First-principles data

## La4YSe7 (Cm, #8)
r2SCAN+rVV10 results
NN Y–Se separation: 2.80 Å
NN La–Se separation: 2.91 Å

## Ca6N3Br2F (P-3m1, #164)
r²SCAN results
ab-plane effective electron mass: 0.59 m_0
electron effective mass along [001]: 1.2 m_0